Q: What does rev-vdW-DF2 give for the band of the rock of CH3 bonded to Si (mixed with the antisymmetric Si-C stretch of CH3 bonded to Si; motion of the slab's own bonds; the 3rd highest in wavenumber of 3 such; 12 modes per cell) on TMS-functionalized SiO2(101) (α-cristobalite, 2.4 OTMS and 2.4 OH per nm²) (1.6 nm² cell) (remark: such values missed their lab check in r2SCAN+rVV10; one of several forms of this termination; less sure, as it couples to atoms that were held)?
A: The ω_harm (intensity-weighted mean) is 668 cm⁻¹.

Q: What does r²SCAN give for a pair made of a substitutional Ge dopant and a substitutional N dopant (GeSi–NSi) in silicon (charge +1, C3v symmetry, local vibrational mode: the only one, 2-fold degenerate) (remark: may depend on the cell's size and k-points)?
A: The ω_harm is 525 cm⁻¹ and the harmonic mode frequency computed with fewer finite displacements for comparison across exchange-correlation functionals is 527 cm⁻¹.

Task: estimate the HSE06 at r2SCAN's lattice result for interstitial C in monoclinic HfO2 (space group P21/c) (charge +4, C1 symmetry, local vibrational mode: the highest of 4) (remark: its lab check passed, but had no case like this; the structure may be metastable in r2SCAN).
Answer: ω_harm 1158 cm⁻¹

Task: estimate the r²SCAN result for a pair made of Mg incorporated on the Si sublattice and Mg incorporated on the Si sublattice (MgSi–MgSi) in β-silicon nitride (charge -2, C1 symmetry, local vibrational mode: the highest of 2 found about its light atoms, mostly of atoms other than the defect's Mg) (remark: the defect has a further local mode, which wasn't calculated; further local modes may be missing).
Answer: ω_harm 1252 cm⁻¹ and harmonic LVM frequency for ¹⁵N instead of ¹⁴N at one nitrogen located 1.92 Å from the defect magnesium 1228 cm⁻¹

Task: estimate the GGA-PBEsol result for the band of the O-H stretch of weakly hydrogen-bonded OH bonded to two Al (3 modes per cell) at the reacting site after the step O-H* + MoCl5 → O-MoCl4* + HCl on hydroxylated α-Al2O3(0001), with 15.3 bridging OH per nm² (1.4 nm² cell) (remark: such values missed their lab check in r2SCAN+rVV10; the product may have lower forms).
Answer: ω_harm (intensity-weighted mean) 3572 cm⁻¹